At the r²SCAN level, an O atom (bonded to 1 Ga and 3 Zn; 3.55 Å from the defect) at an O vacancy (charge +2; the missing O was bonded to 1 In, 1 Ga and 2 Zn; nearest metals Ga at 2.0 Å, Zn at 2.1 Å, Zn at 2.2 Å, In at 2.4 Å and Ga at 3.5 Å) in am-InGaZnO<sub>4</sub> (remark: not checked against measurements; a learned potential made the glass; without the cell's charged background, about 0.2 eV higher per unit of positive charge; with the core hole its sign may differ) shows an O 1s binding energy shift without final-state effects, relative to the O average in the defect-free film of 0.11 eV and an initial-state oxygen 1s core-electron binding energy minus that of the same atom without the defect of 0.13 eV.